formula & space group & case & functional & remark & result \\
\hline
zinc blende GaN with Zn on 12.5% of the cation sites and Zr on 12.5% of the cation sites & - & stress-free, one quasi-random Ga36Zn6Zr6N48 cell & r²SCAN+rVV10 & not checked against measurements & cell length a 4.563 Å \\
zb-Ga0.75Sc0.25N:In with In on 16.7% of cation sites & - & fully relaxed Ga28Sc12In8N48 supercell, one special quasi-random structure & DFT-PBEsol & not checked against measurements & cell length a 4.664 Å \\
Pca2_1 HfO2:Sn with 3.12% Sn on the cation sublattice and 3.12% uncompensated O vacancies on the O sublattice & - & fully relaxed Hf31SnO62 supercell, one special quasi-random structure & DFT-PBEsol & not checked against measurements & cell length a 5.234 Å; unit-cell edge b 5.010 Å; cell parameter c 5.049 Å \\
wurtzite-type AlN with calcium substituted on 16.7% and titanium on 16.7% of the cation sites & - & (0001) film, biaxial strain ε = 0%, one quasi-random cation arrangement in an Al32Ca8Ti8N48 cell & DFT (r2SCAN) & not checked against measurements & cell length a 3.254 Å; cell parameter c 5.110 Å \\
8-formula-unit BaTiO3 perovskite supercell with 1 Ga substituted for Ti and 1 F for O & - & lowest-energy configuration found, zero stress, space group Cm, pseudocubic axes with a ≤ b ≤ c & DFT (LDA) & not checked against measurements & a-axis length 3.921 Å; cell parameter along the b axis 3.921 Å; unit-cell edge length c 4.003 Å; unit-cell volume per formula unit (V/Z) 61.54 Å³; mean metal–anion–metal bridging angle between octahedra 175.8 deg \\
polar orthorhombic Hf0.5Zr0.5O2 (space group 29) with cation-site Cr at 6.25% and compensating O vacancies on 1.56% of the O sublattice & - & fully relaxed Hf15Zr15Cr2O63 supercell, one special quasi-random structure & DFT (r2SCAN) & not checked against measurements & cell length a 5.259 Å; unit-cell edge b 5.042 Å; cell parameter c 5.064 Å \\
Ru & P63/mmc & at a constant hydrostatic pressure of 4 GPa & DFT-PBEsol & - & cell length a 2.681 Å; cell parameter along the c axis 4.232 Å \\
wurtzite AlN alloyed with Y at 25% of cation sites, with Y filling contiguous (0001) planes in turn & - & Al36Y12N48 supercell, zero stress & DFT-PBEsol & not checked against measurements & cell length a 3.251 Å; cell parameter c 5.292 Å \\